{"formula": "LaRuGeSi", "sg": "P21/m", "xc": "r²SCAN", "stiffness coefficient c46 [GPa]": -4.5}
{"formula": "potassium manganese chloride", "sg": "Pnma", "xc": "HSE06", "calculated band gap [eV]": 4.87}
{"formula": "Sc6In2C (scandium indium carbide)", "sg": "Fm-3m", "xc": "r²SCAN", "Fermi-level density of states [per eV per atom]": 0.62}
{"formula": "BaAg2Si2 (barium silver silicide)", "sg": "P4/nmm", "xc": "r²SCAN", "imaginary part of the interband dielectric function at 0.5 eV": 52, "imaginary part of the interband dielectric function at 0.75 eV": 27, "imaginary part of the interband dielectric function at 1 eV": 24, "imaginary part of the interband dielectric function at 1.25 eV": 18, "imaginary part of the interband dielectric function at 1.5 eV": 15, "imaginary part of the interband dielectric function at 2 eV": 8.7}
{"formula": "Sr2Pt6SnSi", "sg": "C2/m", "xc": "r²SCAN", "platinum 5d occupation number per atom": 9.2, "barycentre of the filled part of the Pt 5d band referenced to the Fermi energy [eV]": -3.15, "tin 5s occupation number per atom": 1.4, "barycentre of the filled part of the Sn 5s band referenced to the Fermi energy [eV]": -8.37, "tin 5p occupation number per atom": 2.9, "barycentre of the filled part of the Sn 5p band referenced to the Fermi energy [eV]": -3.66}
{"formula": "intermetallic LaMg2Zn", "sg": "F-43m", "xc": "r²SCAN", "E_form [eV per atom]": -0.21}
{"formula": "intermetallic Sc2RhAl", "sg": "P4/mmm", "xc": "r²SCAN", "color coordinate L*": 78, "redness (a*)": -1, "CIE b*": 3, "C*": 3}
{"formula": "Sr2Rh3O8 (strontium rhodium oxide)", "sg": "C2/m", "xc": "r²SCAN shifted to the HSE06 gap", "static index of refraction (electronic only)": 2.84, "high-frequency dielectric constant": 8.05, "n at 589 nm": 2.37, "Δn (long-wavelength limit)": 1.032, "double refraction for 589 nm light": 1.445, "photon energy hν at the 1 per micron onset of direct absorption [eV]": 1.66}
{"formula": "AgAl2O2(PO4)", "sg": "C2/c", "xc": "r²SCAN", "average net Bader charge per Ag atom [e]": 0.73, "average net Bader charge per Al atom [e]": 2.59, "average net Bader charge per P atom [e]": 3.91, "average net Bader charge per O atom [e]": -1.64}
{"formula": "double perovskite Ca2InTaO6", "xc": "r²SCAN", "E_form [eV per atom]": -2.98}
{"formula": "ScZr2Bi", "sg": "Cmcm", "xc": "r²SCAN", "calculated Eg (with SOC) [eV]": 0.00}
{"formula": "Mg2InN", "sg": "R-3m", "xc": "r²SCAN", "In quadrupolar coupling constant CQ (absolute value) [MHz]": 154, "highest zero-field quadrupole resonance frequency of the In nuclei [MHz]": 25.6, "Vzz at the N nucleus [×10²¹ V/m²]": 2.69, "nitrogen electric field gradient (EFG) asymmetry parameter": 0.00, "N quadrupolar coupling constant CQ (absolute value) [MHz]": 1.33, "highest zero-field quadrupole resonance frequency of the N nuclei [MHz]": 0.998}